DFT results

orthorhombic HfO2 [Pca2_1, no. 29], oxygen divacancy (v_O–v_O), charge -1, spin 1/2, on the O site with 4 Hf at a mean 2.18 Å and the O site with 4 Hf at a mean 2.18 Å, about C1 symmetry, nucleus: Hf with 6 O at 2.06 to 2.22 Å, 3.4 Å from the atom with the most spin by PBEsol on HSE06 geometries (remark: hardly checked against measurements for such a metal; this charge is never the stable one; the electron may be partly the host's own; the orbital term is left out, and may be large; the isotropic part lacks core polarization) → isotropic component of the ¹⁷⁷Hf hyperfine tensor -7.48 MHz, axial part (A∥ − A_iso)/2 of the ¹⁷⁷Hf hyperfine tensor 1.40 MHz